{"compound": "Rb2BaCu", "space_group": "P-3m1", "method": "DFT (r2SCAN)", "compression modulus [GPa]": 7}
{"compound": "MgZn3O4", "space_group": "P63mc", "method": "DFT (r2SCAN)", "enthalpy of formation [eV atom⁻¹]": -1.95}
{"compound": "LaAcAl2O6", "space_group": "Fm-3m", "system": "(110) surface", "method": "DFT (r2SCAN)", "remark": "may be polar", "specific surface energy [J/m²]": 4.39}
{"compound": "Ta4InSnB4", "space_group": "P-6m2", "method": "DFT (r2SCAN)", "calculated density [g/cm3]": 12.36, "decomposition energy ΔEd (compound minus competing phases) [meV/atom]": 214, "cohesive energy [eV atom⁻¹]": 6.72, "density of states at the Fermi level [per eV per atom]": 0.34}
{"compound": "LaYTi2O4N2", "space_group": "Pc", "method": "DFT (r2SCAN)", "calculated density [g/cm3]": 5.78, "cohesive energy [eV atom⁻¹]": 6.82}
{"compound": "Sr3Ca6Sn2GeS12", "space_group": "Pmm2", "method": "a photodiode's simulation (drift-diffusion, with HSE06's gap and AMSET on r²SCAN's bands)", "photodiode 3 dB bandwidth [GHz]": 8.28, "product of 3 dB bandwidth and QE [GHz]": 8.09, "photocurrent density at saturation [A/cm²]": 1939.7, "QE (λ = 580 nm) [%]": 98}
{"compound": "beta-Ga2O3", "space_group": "C2/m", "system": "carriers: electrons", "method": "full matrix elements in PBEsol, on HSE06's bands", "μe from full e–ph matrix elements [cm²/Vs]": 280}
{"compound": "Sc3GeB", "space_group": "Pm-3m", "method": "DFT (r2SCAN)", "compression modulus [GPa]": 89}
{"compound": "MoNS", "space_group": "P63/mmc", "method": "DD-r²SCANH with spin-orbit coupling", "Eg^dir − Eg (DD-r2SCANH) [eV]": 0.07}
{"compound": "chalcopyrite ZnSiAs2", "space_group": "I-42d", "method": "DFT (r2SCAN)", "net magnetization [Bohr magnetons per atom]": 0.00}
{"compound": "VW7", "space_group": "Im-3m", "method": "DFT (r2SCAN)", "compression modulus [GPa]": 306}
{"compound": "BaMg2WN4", "space_group": "P3121", "method": "DFT (r2SCAN)", "elastic shear modulus [GPa]": 65, "Young's modulus [GPa]": 164}
{"compound": "Cu5Al9TiS20", "space_group": "C2/m", "method": "r²SCAN, from the Fermi surface", "average plasma frequency [eV]": 2.05}
{"compound": "CdSc8Hf3Zr4N16", "space_group": "R3m", "method": "DFT (r2SCAN)", "net magnetization [Bohr magnetons per atom]": 0.00}
{"compound": "KNaCuAsSe4", "space_group": "I-4", "method": "a fit to the RPA's screening (on r²SCAN's bands)", "screening wave vector [Å⁻¹]": 1.14}
{"compound": "Li2PdH3", "space_group": "Cmcm", "method": "DFT (r2SCAN)", "elastic shear modulus [GPa]": 40, "Young's modulus [GPa]": 99}
{"compound": "AgCuSiTe3", "space_group": "Cc", "system": "temperature: 600, bands: hse06, carriers: electrons, doping: 19", "method": "r²SCAN's bands fitted to HSE06's (with spin-orbit coupling)", "energy gap Eg of the band structure used, at the HSE06+SOC level [eV]": 0.96}
{"compound": "Cu4B4TeSe7", "space_group": "P1", "method": "DFT (r2SCAN)", "enthalpy of formation [eV atom⁻¹]": -0.14}
{"compound": "Sr3LaP3", "space_group": "R3c", "method": "DD-RSH-CAM with spin-orbit coupling", "theoretical DD-RSH-CAM Eg(min. direct) − Eg(fundamental) [eV]": 0.31}
{"compound": "BeAlSiO3N", "space_group": "Pca21", "method": "hybrid DFT (HSE06)", "theoretical minimum direct band gap [eV]": 4.38}
{"compound": "rock-salt AgF", "method": "r²SCAN+rVV10", "enthalpy of formation [eV atom⁻¹]": -1.14, "measured": "formation enthalpy = -1.05 eV/atom (NaCl type, 298 K)"}
{"compound": "Ge4O3F9", "space_group": "R3", "method": "r²SCAN+rVV10", "maximum plasma frequency over all directions [eV]": 0.28}
{"compound": "MgVSiO4", "space_group": "Imma", "method": "r²SCAN+U", "calculated density [g/cm3]": 4.09, "decomposition energy ΔEd (compound minus competing phases) [meV/atom]": 29}
{"compound": "GdYO3", "space_group": "R-3", "method": "DFT (r2SCAN)", "calculated density [g/cm3]": 6.54, "cohesive energy [eV atom⁻¹]": 7.08}